α-cristobalite SiO₂(101) surface with 4.9 OCH₃ groups per nm², reaction OMe* + MoOCl4 → MoOCl4(OMe)* (bound by one of its O in the place of that OMe), lateral cell area 1.63 nm², under 10 Pa of gas / transition-state theory on HSE06-D3(BJ)//r2SCAN+rVV10 (remark: r2SCAN+rVV10 missed its lab check on sticking probabilities; an unconfirmed saddle; with estimated vibrations) / Arrhenius activation energy of the reaction from the adsorbed state (250 °C) 1.38 eV / log10 of the rate constant of the reaction from the adsorbed state in s⁻¹ (250 °C) -1.5 / log10 of the reverse rate constant in s⁻¹ (250 °C) 2.4 / log10 of the forward rate per site in s⁻¹, ignoring the reverse reaction (250 °C) -8.5
bare amorphous HfO2, reaction Ru(PhEt)(Et-chd) → Ru(PhEt)* + Et-chd (Ru(PhEt)(Et-chd) = (1-ethyl-1,4-cyclohexadiene)(ethylbenzene)ruthenium), 1.19 nm² cell, gas at 10 Pa / transition-state theory on HSE06-D3(BJ)//r2SCAN+rVV10 (remark: r2SCAN+rVV10 missed its lab check on sticking probabilities; a lower path may exist; crowded by its periodic images; one patch of a glass that a learned potential made) / Arrhenius activation energy of the reaction from the adsorbed state (250 °C) 1.46 eV / log10 of the rate constant of the reaction from the adsorbed state in s⁻¹ (250 °C) 1.1 / log10 of the reverse rate constant in s⁻¹ (250 °C) 1.0 / log10 of the reaction probability per collision (250 °C) -0.1
Ru(0001), with a quarter layer of O in hcp hollows (2×2), reaction Ru(tmm)(CO)3 → Ru(tmm)(CO)2* + CO* (Ru(tmm)(CO)3 = tricarbonyl(trimethylenemethane)ruthenium) at a full inhibitor layer of aniline (bound by aniline → C6H6N* + ½ H2; 4.0 per nm²), less one molecule per cell,, 1.76 nm² cell, gas at 10 Pa / transition-state theory on r2SCAN+rVV10 (remark: not checked against measurements; a higher saddle may lie on the way; from a constrained structure, not a true saddle; the top may be a constrained point on the way into the layer; with estimated vibrations) / Arrhenius activation energy of the reaction from the adsorbed state (250 °C) 0.21 eV / log10 of the prefactor of the reaction from the adsorbed state in s⁻¹ (250 °C) 9.9 / log10 of the rate constant of the reaction from the adsorbed state in s⁻¹ (250 °C) 7.9 / log10 of the reverse rate constant in s⁻¹ (250 °C) 7.9 / log10 of the forward rate per site in s⁻¹, ignoring the reverse reaction (250 °C) 3.3
clean copper (111) surface, reaction NiCp2 → C10H9Ni* + H* (by C-H scission; NiCp2 = bis(cyclopentadienyl)nickel) at a full inhibitor layer of aniline (bound by aniline → C6H6N* + ½ H2; 5.4 per nm²), lateral cell area 1.48 nm², under 10 Pa of gas / transition-state theory on r2SCAN+rVV10 (remark: not checked against measurements; a surface atom is drawn up, over an unknown barrier; from a constrained structure, not a true saddle; its electronic state is in doubt; with estimated vibrations) / Arrhenius activation energy of the reaction from the adsorbed state (250 °C) 3.04 eV / log10 of the prefactor of the reaction from the adsorbed state in s⁻¹ (250 °C) 13.1 / log10 of the rate constant of the reaction from the adsorbed state in s⁻¹ (250 °C) -16.2 / log10 of the reaction probability per collision (250 °C) -30.0
clean tungsten (110) surface, reaction MoCp2H2 → C10H11Mo* + H* (by C-H scission; MoCp2H2 = bis(cyclopentadienyl)dihydridomolybdenum) at a full inhibitor layer of butanethiol (bound by BuSH → C4H9S* + ½ H2; 6.1 per nm²), less one molecule per cell,, lateral cell area 1.48 nm², under 10 Pa of gas / transition-state theory on rev-vdW-DF2//r2SCAN+rVV10 (remark: not checked against measurements; an unconfirmed saddle; the inhibitors move aside, over an unknown barrier; the reference layer relaxed to a lower form; with estimated vibrations) / Arrhenius activation energy of the reaction from the adsorbed state (250 °C) 1.04 eV / log10 of the rate constant of the reaction from the adsorbed state in s⁻¹ (250 °C) 2.2 / log10 of the reverse rate constant in s⁻¹ (250 °C) 8.5 / log10 of the reaction probability per collision (250 °C) -11.5
pristine (100) surface of TiN, reaction [C4H9S]* + WF6 → F* + [C4H9S]WF5 at a full inhibitor layer of butanethiol (bound by BuSH → C4H9S* + ½ H2; 5.6 per nm²), less one molecule per cell,, lateral cell area 1.78 nm², under 10 Pa of gas / transition-state theory on optB88-vdW//r2SCAN+rVV10 (remark: not checked against measurements; from a constrained structure, not a true saddle; the reference layer relaxed to a lower form; the top may be a constrained point on the way into the layer; with estimated vibrations) / Arrhenius activation energy of the reaction from the adsorbed state (400 °C) 0.69 eV / log10 of the rate constant of the reaction from the adsorbed state in s⁻¹ (400 °C) 5.7 / log10 of the reaction probability per collision (400 °C) -5.8